Computed values

We ran r²SCAN on trigonal Li7Mn4N8 (space group P3m1) and found that its formation energy is -0.57 eV/atom.
We ran r²SCAN on tetragonal Be2AlNbN4 (space group I-4) and found that its formation energy is -1.18 eV/atom.
We ran GGA-PBE on cubic GaCr2Se4 (space group Fd-3m) and found that its formation energy is -0.52 eV/atom.
We ran GGA-PBE on cubic SrPd3O4 (space group Pm-3n) and found that its formation energy is -1.13 eV/atom.